DFT results

an N vacancy near the interface of Si3N4 on the polar faces of Al0.25Ga0.75N, 1.4 Å into the Al0.25Ga0.75N from interface 1, the metal face, (0001), of Al0.25Ga0.75N against Si3N4, total charge +1, reaction: the N vacancy + H2 → 2 H on its cations; HISS (remark: one path at one site in one model; the start is hardly a minimum; not checked against measurements); forward barrier: 0.00 eV; reaction energy (final less initial state): -2.11 eV
Si dangling bond with two Si and one O back bonds near the interface of Si(001) with a HfO$_{2}$/SiO$_{2}$ stack, 0.5 Å into the Si from interface 4, the lower (001) face of Si against SiO2, total charge 0, reaction: Si-H + H2O → Si-OH + H2; r²SCAN (remark: one path at one site in one model; more than one step, with one saddle converged; not checked against measurements); forward barrier: 2.41 eV
Si dangling bond with three O back bonds near the interface of SiO$_{2}$ on 4H-SiC{0001} polar faces, 4.6 Å into the amorphous SiO2 from interface 1, the Si face, (0001), of 4H-SiC against SiO2, total charge 0, reaction: Si-H + H2O → Si-OH + H2; HSE06 (remark: one path at one site in one model; not checked against measurements); forward barrier: 1.86 eV; reverse barrier: 2.55 eV; reaction energy (final less initial state): -0.69 eV
a Ge dangling bond (backed by two Ge and one O) near the interface of GeO2 on Ge(001), 0.9 Å into the Ge from interface 1, total charge 0, reaction: Ge-H → bare Ge + H in a nearby bond; r²SCAN (remark: one path at one site in one model; more than one step, with one saddle converged; not checked against measurements); forward barrier: 1.91 eV; reverse barrier: 0.65 eV
near-interface Si dangling-bond defect (two Ge neighbors, one O neighbor) in HfO$_{2}$/SiO$_{2}$/strained Si$_{0.75}$Ge$_{0.25}$(001) (lattice-matched in plane to Si), 0.4 Å into the Si0.75Ge0.25 from interface 4, the lower (001) face of Si0.75Ge0.25 against SiO2, total charge 0, reaction: Si-H → bare Si + H on a nearby anion; RPBE (remark: one path at one site in one model; no saddle lies above both ends; the same calculation in HSE06 missed its lab check); forward barrier: 2.29 eV
regular Si-Si bond near the Si$_{4}$O$_{5}$N$_{2}$/Si(001) interface, 1.0 Å into the Si from interface 1, total charge 0, reaction: Si-Si + H2O → Si-OH + H-Si; RPBE (remark: one path at one site in one model; not checked against measurements); forward barrier: 2.12 eV; reverse barrier: 1.66 eV; reaction energy (final less initial state): 0.46 eV
SiO$_{2}$ on strained Si$_{0.75}$Ge$_{0.25}$(001), lattice-matched in-plane to Si, Si dangling bond (backed by two Si and one Ge, a centre of the Pb family) near the interface, 0.9 Å into the Si0.75Ge0.25 from interface 1, total charge 0, reaction: Si• + H2 → Si-H + H; LC-ωPBE (remark: one path at one site in one model; the released atom ends up bonded, not free; the same calculation in HSE06 missed its lab check); forward barrier: 0.99 eV
ordinary Si-O bond in the near-interface region of a-SiO$_{2}$ on a-InGaZnO$_{4}$, model 2, 2.1 Å into the amorphous SiO2 from interface 1, total charge 0, reaction: Si-O + HF → Si-F + H-O; HISS (remark: one path at one site in one model; may include a change elsewhere in the stack; not checked against measurements); forward barrier: 1.98 eV; reverse barrier: 0.83 eV; reaction energy (final less initial state): 1.14 eV
Si(110)/SiO$_{2}$ interface, Si dangling bond (backed by three Si, a centre of the Pb family) near the interface, 0.8 Å into the Si from interface 2, total charge 0, reaction: Si• + H2 → Si-H + H; HSE06 (remark: one path at one site in one model; the released atom ends up bonded, not free; this method missed its lab check); forward barrier: 1.01 eV; reverse barrier: 0.35 eV; reaction energy (final less initial state): 0.66 eV
N3≡Si• dangling bond near the Si$_{3}$N$_{4}$/GaN polar-face interfaces, 1.0 Å into the amorphous Si3N4 from interface 2, the N face, (000-1), of GaN against Si3N4, total charge 0, reaction: Si• + H2O → Si-OH + H; RPBE (remark: one path at one site in one model; the released atom ends up bonded, not free; no saddle lies above both ends; not checked against measurements); forward barrier: 0.00 eV
an O vacancy near the interface of amorphous HfO2 on amorphous In3GaZn2O8, 6.3 Å into the amorphous In3GaZn2O8 from interface 2, total charge +1, reaction: H in the O vacancy → the vacancy + H on a nearby anion; HISS (remark: one path at one site in one model; may include a change elsewhere in the stack; not checked against measurements); forward barrier: 1.74 eV
regular network O atom close to the interface of amorphous HfO$_{2}$ on amorphous In$_{2}$O$_{3}$, 3.2 Å into the amorphous HfO2 from interface 1, total charge +1, reaction: O-H → H on another O, sought towards the channel's middle; r²SCAN (remark: one path at one site in one model; not checked against measurements); forward barrier: 0.45 eV; reverse barrier: 0.88 eV; reaction energy (final less initial state): -0.43 eV
near-interfacial V_O in an amorphous Al$_{2}$O$_{3}$/In$_{3}$GaZn$_{2}$O$_{8}$ bilayer, both layers amorphous, 5.1 Å into the amorphous Al2O3 from interface 2, total charge +2, reaction: H in the O vacancy + H on a nearby anion → the vacancy + H2; HISS (remark: one path at one site in one model; the H2 is bound to the site; an end point may not be fully relaxed; not checked against measurements); forward barrier: 1.11 eV; reverse barrier: 0.13 eV; reaction energy (final less initial state): 0.98 eV
a regular O atom near the interface of amorphous Al2O3 on amorphous InGa3Zn2O8, 5.2 Å into the amorphous Al2O3 from interface 1, total charge +1, reaction: O-H → H on another O, sought towards the channel's middle; HISS (remark: one path at one site in one model; the reactants have a lower arrangement; not checked against measurements); forward barrier: 0.62 eV; reaction energy (final less initial state): -0.51 eV
an As dangling bond (backed by one Al, one Ga and one In) near the interface of Al2O3 on As-terminated In0.5Ga0.5As(001), 1.1 Å into the In0.5Ga0.5As from interface 1, the upper As-terminated (001) face of In0.5Ga0.5As against Al2O3, total charge 0, reaction: among the atoms of As• + H2O, a step that breaks O-H and forms As-H; HSE06 (remark: one path at one site in one model; a more direct path may be much lower; may include a change elsewhere in the stack; not checked against measurements); forward barrier: 0.47 eV
host Si-O bond close to the interface of an amorphous La$_{2}$O$_{3}$ film on amorphous SiO$_{2}$, 2.7 Å into the amorphous SiO2 from interface 1, total charge 0, reaction: Si-O + H2 → Si-H + H-O; RPBE (remark: one path at one site in one model; may include a change elsewhere in the stack; not checked against measurements); forward barrier: 1.76 eV; reverse barrier: 1.71 eV; reaction energy (final less initial state): 0.05 eV
an N vacancy near the interface of Si2N2O on Si(001), 1.4 Å into the amorphous Si2N2O from interface 1, total charge +1, reaction: among the atoms of the N vacancy + H2, a step that breaks N-Si, Si-Si and H-H and forms Si-H and Si-H; r²SCAN (remark: one path at one site in one model; a more direct path may be much lower; not checked against measurements); forward barrier: 0.95 eV; reverse barrier: 1.20 eV
missing N atom near the interface of a SiO$_{2}$ film on GaN(1-100), 1.7 Å into the GaN from interface 1, total charge +2, reaction: H in the N vacancy → the vacancy + H on a nearby anion; r²SCAN (remark: one path at one site in one model; may include a change elsewhere in the stack; not checked against measurements); forward barrier: 1.70 eV; reverse barrier: 1.61 eV; reaction energy (final less initial state): 0.09 eV